According to DFT (r2SCAN), HfNi2Si2 [I4/mmm] (r2SCAN structure) has a Sharvin conductance per unit area through the (001) plane of 0.913 ×10¹⁵ S/m², a Sharvin conductance per unit area through the (100) plane of 0.694 ×10¹⁵ S/m², a Sharvin conductance per unit area through the (110) plane of 0.662 ×10¹⁵ S/m², a Sharvin conductance per unit area through the (101) plane of 0.740 ×10¹⁵ S/m² and a Sharvin conductance per unit area through the (111) plane of 0.674 ×10¹⁵ S/m².
According to HSE06-D3(BJ)//r2SCAN+rVV10 with a ωB97M-V cluster correction, the reaction N-H* + MoCl5 → N-MoCl4* + HCl (first ligand exchange) on β-Si3N4(0001) surface with 6.0 NH2/nm² and 6.0 NH/nm² (1.50 nm² slab cell) (remark: not checked against measurements; includes a rearrangement after desorption; other bonds change too) has an E_des of the gaseous product of -1.06 eV.
According to RPBE, a 4-atom Cu cluster on bare β-Mo2N(001) (most stable structure located, not reacted with the substrate) (remark: the same calculation in r2SCAN+rVV10 missed its lab check) has an energy gain per atom on clustering of isolated adatoms (positive if clustering is favorable) of 0.07 eV, an E_detach (one atom to an isolated adatom) of 0.27 eV, a formation energy per atom relative to the bulk metal of 0.34 eV and an average energy per atom needed to remove all atoms of the cluster from the surface to vacuum as free atoms of 2.70 eV.
At the ωB97X-D3(BJ) level, gaseous C2H5I (name: iodoethane) shows a minimum bond length d_min(C–H) of 1.088 angstrom, a r_max(C–H) of 1.095 angstrom, a C-C internuclear distance of 1.516 angstrom and a carbon–iodine bond length of 2.135 angstrom.